formula & symmetry & theory & remark & ΔH$_{mix}$ relative to Ni$_{3}$Ge (Pm$\bar{3}$m) and Ni$_{3}$Zn (Pm$\bar{3}$m) [meV per atom] \\
\hline
Ni6ZnGe & P4/mmm & MACE-MPA-0 (machine-learned potential) & - & -12.47 \\
Ni$_{12}$Zn$_{3}$Ge & #229 & BEEF-vdW & doubtful: it includes the strain energy of another functional's geometry & 1.767 \\